## WMoTe4 (space group P21/m)
LDA results
remark: doubtful: it includes the strain energy of another functional's geometry
ΔHf: -0.2 eV/atom

## CdPbSe2 (space group P3m1)
PET-OMat-S (machine-learned potential) results
ΔHf: -0.5 eV/atom

## Sc4Ga3BN8 (space group Pm)
PBEsol results
remark: doubtful: it includes the strain energy of another functional's geometry
ΔHf: -1.3 eV/atom

## ScVH2 (space group Pmmm)
r²SCAN results
remark: doubtful: it includes the strain energy of another functional's geometry
ΔHf: -0.3 eV/atom